[r2SCAN+rVV10] copper neptunium iodide Cu₂NpI₆ [C2/m]: exfoliation energy = 11.5 meV/Å², exfoliation energy = 64 meV/atom, exfoliation energy from a better stacking = 13.3 meV/Å², layer states at Fermi level = 0.52 per eV per atom, layer work function = 5.70 eV
[r2SCAN+rVV10] Ba(NH₃)₂S₂ [P-1]: exfoliation energy = 21.1 meV/Å², exfoliation energy = 37 meV/atom, layer ionisation energy = 3.06 eV, layer electron affinity = 1.18 eV